First-principles data

Formula, Space group, Theory, ΔEf [eV atom⁻¹]
orthorhombic HTeO2F, "P2_12_12_1, no. 19", r2SCAN+D4, -1.36
tetragonal Sn2Li, "I4_1/amd, no. 141", r2SCAN meta-GGA, -0.11
Tl4Al3Ge3O12Br, P-43n, r2SCAN meta-GGA, -2.03
tetragonal PrOBr, "P4/nmm, no. 129", r2SCAN+rVV10, -3.21
cubic CuRuLa2, "Fm-3m, no. 225", DFT (PBEsol), -0.10
CsAu3S2, P-3m1, r2SCAN+rVV10, -0.52
triclinic TiZnBaO4, "P1, no. 1", r2SCAN meta-GGA, -2.84
tetragonal Bi2YO4Cl, "P4/mmm, no. 123", DFT-LDA, -2.34
monoclinic In5Cu2Li3O10, "P2/m, no. 10", r2SCAN meta-GGA, -1.67
ScRhPd4H4, Cmmm, r2SCAN meta-GGA, -0.37
TmPt4Al, I4/mmm, r2SCAN meta-GGA, -1.18
Ba2ZrTe4, Pbam, r2SCAN+rVV10, -1.59
rhombohedral BiAlPo, "R-3m, no. 166", r2SCAN+rVV10, -0.11
ZnSb2O6, P-31m, r2SCAN meta-GGA, -1.52
PtInAl, Cmce, r2SCAN meta-GGA, -0.73
orthorhombic WPaB2, "Pnma, no. 62", r2SCAN meta-GGA, -0.42